Simulation summary

Formula	Symmetry	Case	Method	N(E) within ~0.4 eV of EF [states/eV per atom]
Y8C3N	R-3m	Hf substituting for Y (next to 2 C and 1 N), 12.5% Hf	r2SCAN+SOC	0.717